First-principles data

the reaction SiH3OCH(CH3)2* → CH3CH(CH3)O* + SiH3* on Si/Ti-terminated Ti5Si3(0001) was studied in rev-vdW-DF2 (remark: the program warned about an electronic state; the barrier may be too low, as DFT didn't follow the whole path; it probably has a faster way to split), where its O-Si distance in the transition state (breaking bond) equals 2.25 Å, its magnitude of the transition state's imaginary frequency (rigid slab) equals 153 cm-1, its net Bader charge on the adsorbate in the transition state equals -1.08 e and its zero-point correction to the forward barrier equals -0.04 eV.
the gas-phase formation of WH2F4 and SiH3F from WHF5 and SiH4 via ligand exchange was studied in transition-state theory with Eckart tunneling on CCSD(T)//ωB97X-D3(BJ) (remark: not checked against measurements; its basis overbinds saddles with such heavy atoms, so the barrier is probably too low), where its log10 of the rate constant in cm³ molecule⁻¹ s⁻¹ (100 °C, high-pressure limit) equals -17.4, its log10 of the rate constant in cm³ molecule⁻¹ s⁻¹ (200 °C, high-pressure limit) equals -16.6, its log10 of the rate constant in cm³ molecule⁻¹ s⁻¹ (300 °C, high-pressure limit) equals -16.1 and its log10 of the rate constant in cm³ molecule⁻¹ s⁻¹ (400 °C, high-pressure limit) equals -15.7.
Within r2SCAN+rVV10, a single Ag adatom on monolayer h-BN under 1.5% of biaxial tension is found to have a distance to the nearest N atom (at its lowest site) of 2.69 Å, a height above the clean surface's outermost atom (at its lowest site) of 2.68 Å, a Bader charge (at its lowest site) of 0.00 e and a magnitude of its Hirshfeld spin moment (at its lowest site) of 0.84 μB.
an isolated pair of neutral Tc and Re atoms (lowest electronic state found, head-on collision, by centre-of-mass energy) was studied in scalar-relativistic PBE0 (remark: not checked against measurements; lacks spin-orbit coupling, which matters here), where its distance of closest approach (at 1 eV) equals 1.686 Å, its distance of closest approach (at 3 eV) equals 1.637 Å, its distance of closest approach (at 10 eV) equals 1.523 Å, its distance of closest approach (at 30 eV) equals 1.366 Å and its distance of closest approach (at 100 eV) equals 1.153 Å.
An O atom (bonded to 1 In, 1 Ga and 1 Zn; 3.55 Å from the defect) at an O vacancy (charge +2; the missing O was bonded to 1 In, 1 Ga and 2 Zn; nearest metals Ga at 2.5 Å, In at 2.6 Å, Zn at 2.6 Å, Zn at 3.4 Å and Ga at 3.5 Å) in In-Ga-Zn oxide (amorphous, 1:2:1 metal atomic ratio) was studied in r2SCAN (remark: not checked against measurements; a learned potential made the glass; without the cell's charged background, about 0.2 eV higher per unit of positive charge; with the core hole its sign may differ), where its initial-state O 1s binding-energy shift (relative to its element's mean in the defect-free film) equals 0.53 eV and its initial-state O 1s binding-energy shift (relative to the same atom without the defect) equals 0.46 eV.
cyclo[CH(CH3)CH2CH2CH2CH2](ads) on Ir(100) was studied in optB88-vdW//rev-vdW-DF2 (remark: the same calculation in rev-vdW-DF2 missed its lab check on binding energies), where its harmonic free energy of adsorption at 10 Pa (200 °C) equals 0.27 eV, its harmonic free energy of adsorption at 10 Pa (300 °C) equals 0.52 eV and its harmonic free energy of adsorption at 10 Pa (400 °C) equals 0.78 eV.
Within r2SCAN+rVV10//rev-vdW-DF2, the reaction Ru(Me-amd)2(CO)2* → Ru(Me-amd)(CO)2* + Me-amd* on Ru(0001) precovered with 15.7 Zn per nm² (1.59 nm² cell, Me-amd: N,N'-dimethylacetamidinate) (remark: the same calculation in rev-vdW-DF2 missed its lab check on clean surfaces' barriers; DFT didn't follow the whole path) is found to have an activation barrier from the adsorbed reactant of 0.33 eV and an energy of the transition state relative to the gas-phase reactant of -0.44 eV.
Within HSE06 on r2SCAN+rVV10 geometries, tetragonal P42/nmc ZrO2 with Ga substituting 6.25% of the cation sites and charge-compensating vacancies on 1.56% of the O sites (-1% biaxial strain relative to the polar phase's (001) plane, lowest-energy orientation for this phase, one Zr30Ga2O63 SQS cell) (remark: not checked against measurements) is found to have a highest filled level relative to the polar Pca21 film's (aligned at the anions) of -0.17 eV and a lowest empty level relative to the polar Pca21 film's (aligned at the anions) of 0.14 eV.
Within LAK on r2SCAN geometries, an In atom (neighbours O at 2.09, 2.14, 2.15, 2.25 and 2.33 Å; nearest metal Zn at 3.09 Å; 2.21 Å from the defect) at an O vacancy with one H 3.1 Å away (charge 0; as H on metal; the missing O was bonded to 3 In and 1 Zn; the metals nearest to the vacant site are In at 1.8 Å, In at 2.2 Å, In at 2.2 Å, In at 3.4 Å and In at 3.5 Å) in amorphous In-Zn oxide (In:Zn = 2:1) (remark: a learned potential made the glass; the structure isn't a minimum in HSE06; this form is never the stable one in HSE06) is found to have a net s spin on the atom (in its PAW sphere) of 0.005 electrons, a net p spin on the atom (in its PAW sphere) of 0.004 electrons and a net d spin on the atom (in its PAW sphere) of 0.005 electrons.
Within RPBE//r2SCAN+rVV10, the reaction Si-H* + Ge(NMe2)4 → Si-Ge(NMe2)3* + HNMe2 (ligand exchange on a hydrogen-ended surface) on hydrogen-passivated Si(100)-2×1 surface with one H bonded to each dimer Si atom (1.18 nm² supercell) (remark: not checked against measurements) is found to have an adsorption energy before reaction (negative if bound) of 0.56 eV, a reaction energy (from the separated reactants to the separated products) of 0.11 eV, a reaction energy (from the separated reactants to the adsorbed products, before desorption) of 0.31 eV and a desorption energy of the gaseous product of -0.19 eV.
Within HSE06, a pair made of P replacing Si and P replacing Si in beta-Si3N4 (spin-polarized, total moment 0 μB at charge state +2 and 1 μB at charge state +1) (remark: one charge is never the lowest (negative U); the pair isn't bound at some charges; such values missed their lab check) is found to have a relaxation energy (charge +2, from the geometry of charge +1) of 2.06 eV, a Huang Rhys factor (charge +2, from the geometry of charge +1) of 31, an effective phonon energy (charge +2, along the +2/+1 configuration coordinate) of 62 meV, a relaxation energy (charge +1, from the geometry of charge +2) of 1.10 eV, a Huang Rhys factor (charge +1, from the geometry of charge +2) of 21 and an effective phonon energy (charge +1, along the +2/+1 configuration coordinate) of 47 meV.
the gas-phase reaction Ru(cyclo[CHCHCHCHN])(EtCp) + C6H5OH → Ru(OC6H5)(cyclo[CHCHCHCHN]) + EtCpH (second reactant: a molecular model of a phenolic hydroxyl; surface modeled: an oxidised carbon mask, or a resist; EtCpH: 1-ethylcyclopentadiene) was studied in PW6B95-D3(BJ)//ωB97X-D3(BJ) (remark: not checked against measurements; the new group bends back onto the metal, which a surface may not allow), where its reaction enthalpy at 298 K equals 234.1 kJ/mol.
a parallel bilayer of MgCl2 on HfS2 in AbC BcA stacking (sites lettered from the bottom, anions in capitals, strained to a common lattice) was studied in optB86b-vdW (remark: not checked against measurements), where its energy relative to AbC AbC stacking equals 8.64 meV per unit cell, its interlayer spacing between the facing atomic planes equals 3.126 Å, its electrostatic potential step (vacuum above minus below) equals 62.6 mV, its interlayer shear mode of rigid layers equals 15.2 cm-1 and its interlayer breathing mode of rigid layers equals 38.1 cm-1.
An In atom (bonded to 5 O; 3.98 Å from the defect) at an O vacancy with one H 3.2 Å away (charge -1; as H on metal; the missing O was bonded to 3 In and 1 Ga; the metals nearest to the vacant site are Ga at 1.7 Å, In at 1.8 Å, In at 2.5 Å, Ga at 3.6 Å and Ga at 3.7 Å) in a-In-Ga-O (cation ratio In:Ga = 1:1) was studied in r2SCAN (remark: not checked against measurements; a learned potential made the glass; metals trap two of the electrons, and in HSE06 such forms are almost never as stable as charge +1; without the cell's charged background, about 0.2 eV higher per unit of positive charge; with the core hole its sign may differ), where its initial-state In 1s binding-energy shift (relative to its element's mean in the defect-free film) equals 0.42 eV and its initial-state In 1s binding-energy shift (relative to the same atom without the defect) equals 0.02 eV.
Mo-site Sb in amorphous Mo2C (averaged over sites) was studied in PBEsol on r2SCAN geometries (remark: not checked against measurements; a learned potential made the glass; some hops differ from the host atom's; only 2 sites gave a value; sites were chosen for an easy hop of the host's atom), where its activation energy of the vacancy hop relative to Mo's own (barrier difference less binding) equals -0.77 eV.
The reaction H(surface) + HF(g) → F(surface) + H2(g) on diamond(100)-(2×1), with one H on each dimer atom, after replacing 1.0 H per nm² by F (1.01 nm² surface cell) was studied in RPBE//r2SCAN+rVV10 (remark: r2SCAN+rVV10 missed its lab check on metals), where its mean reaction energy (from zero up to this coverage) equals 0.82 eV.
One impact of a neutral 25 eV Ar atom on a-SiO2 bearing 4.1 Si–CH3 groups per nm² (θi = 0°, impact parameters 0.98 Å to H (1.2 Å above the top) and 1.54 Å to H (1.4 Å above the top), T = 0 K, depth zero at the host's topmost atom and positive inward) was studied in r2SCAN molecular dynamics (remark: one trajectory, not a mean; a learned potential made the glass), where its depth of the projectile (at 45.2 fs) equals -0.14 Å, its depth of the projectile (at 47.5 fs) equals -0.01 Å, its depth of the projectile (at 124 fs) equals 2.49 Å, its depth of the projectile (at 255.5 fs) equals 3.08 Å, its depth of the projectile (at 389.3 fs) equals 0.08 Å and its depth of the projectile (at 567.9 fs) equals -2.96 Å.
The recoil ejection of GeH from the surface of Si0.5Ge0.5(100)-2×1 passivated with one hydrogen atom per dimer atom (COM kick to GeH along the outward normal, E_recoil = 9.832 eV, 3 Ge-Si bonds to slab, group's Ge at depth 1.49 Å from topmost atom, A_cell = 1.22 nm², T = 0 K, one run) was studied in r2SCAN molecular dynamics, where its gain in potential energy (at 10.2 fs) equals 0.85 eV, its gain in potential energy (at 21.53 fs) equals 2.62 eV, its gain in potential energy (at 34.14 fs) equals 4.51 eV, its gain in potential energy (at 49.46 fs) equals 5.58 eV, its gain in potential energy (at 67.21 fs) equals 5.60 eV and its gain in potential energy (at 87.93 fs) equals 6.45 eV.
A Zn atom (bonded to 3 O; to 4 O without the defect; 1.77 Å from the defect) at an O vacancy with one H 3.5 Å away (charge -1; as H on metal; the missing O was bonded to 2 In and 1 Zn; the metals nearest to the vacant site are In at 1.6 Å, Zn at 1.7 Å, Zn at 1.8 Å, In at 3.6 Å and Zn at 4.0 Å) in amorphous In-Ga-Zn oxide (In:Ga:Zn = 2:1:2) was studied in r2SCAN (remark: not checked against measurements; a learned potential made the glass; metals trap two of the electrons, and in HSE06 such forms are almost never as stable as charge +1; without the cell's charged background, about 0.2 eV higher per unit of positive charge; with the core hole its sign may differ), where its initial-state Zn 1s binding-energy shift (relative to its element's mean in the defect-free film) equals 1.21 eV and its initial-state Zn 1s binding-energy shift (relative to the same atom without the defect) equals 1.05 eV.
A Cl atom (in Cl3Ti; bonded to Ti; one of 3 alike) of the adsorbed product of the step O-H* + TiCl4 → O-TiCl3* + HCl on TiN(111) covered by 2/3 ML O + 1/3 ML OH, both on the N sites that continue the bulk lattice (1.08 nm⁻² coverage) was studied in r2SCAN ΔSCF on r2SCAN+rVV10 geometries (remark: not checked against measurements; an idealized termination; the product may have lower forms), where its core-level Cl 2p3/2 binding-energy shift (relative to Cl bonded to Ti in gaseous TiCl4, after adding the adsorbate-free surface's work function) equals -4.62 eV, its initial-state part of the Cl 2p3/2 shift (relative to Cl bonded to Ti in gaseous TiCl4, after adding the adsorbate-free surface's work function) equals -2.44 eV and its final-state (screening) part of the Cl 2p3/2 shift (relative to Cl bonded to Ti in gaseous TiCl4, after adding the adsorbate-free surface's work function) equals -2.18 eV.
Within ωB97M-V/SMD//B3LYP-D4, the aqueous cleavage of the Si-O bond of SiF3-OAl(OH)3⁻ (a cluster model of a silicate of Al) by F⁻ (3 extra explicit H2O, [etchant] = 1 M, associative pathway) (remark: this method missed its lab check; continuum solvation is poor at so high a charge; includes the metal's uptake of water; the metal may hold too few waters; forms with a further bridge, which can be much lower, were left out) is found to have a Gibbs energy of the reactant complex relative to the separated reactants (25 °C) of 36.8 kJ/mol, a Gibbs energy of the first intermediate relative to the separated reactants (adduct, 25 °C) of 1.7 kJ/mol, a Gibbs energy of the second transition state relative to the separated reactants (Si-O forms, 25 °C) of 30.9 kJ/mol, a Gibbs energy of the second intermediate relative to the separated reactants (adduct, 25 °C) of 23.1 kJ/mol, a Gibbs energy of the third transition state relative to the separated reactants (2 H transfers, 25 °C) of 48.3 kJ/mol and a Gibbs energy of the third intermediate relative to the separated reactants (adduct, 25 °C) of 8.9 kJ/mol.
Co(CO)2* → Co(CO)* + CO* on AlCl-precovered (5.5 nm⁻²) Al/Co-terminated CoAl(110) (surface cell area 0.91 nm²) was studied in rev-vdW-DF2 (remark: this method missed its lab check on clean surfaces' barriers; no saddle, as the path falls straight to the products; the top lies below the separated reactants or products), where its energy of the proposed path's top above the separately adsorbed products equals 0.30 eV.
Within r2SCAN-D4/SMD//B3LYP-D4, aqueous Si-Br bond breaking on post-halogen-etch Si (Si(SiH3)3-Br cluster) with HF as the attacking species (6 extra explicit H2O, [etchant] = 1 M, associative pathway) (remark: this method missed its lab check) is found to have a Gibbs energy of the intermediate relative to the separated reactants (adduct, 25 °C) of -0.4 kJ/mol and a Gibbs energy of the product complex relative to the separated reactants (25 °C) of -17.3 kJ/mol.
the reaction Si2Cl6* → SiCl2SiCl3* + Cl* on Ni-terminated δ-Ni2Si(100) (axes b < a < c) precovered with 1.9 CH2CHCH2 per nm² (1.05 nm² cell) was studied in rev-vdW-DF2 (remark: this method missed its lab check on clean surfaces' barriers; any barrier to entering the layer is left out; the saddle is mainly another motion than the bond's breaking), where its energy of the transition state relative to the gas-phase reactant equals -0.78 eV.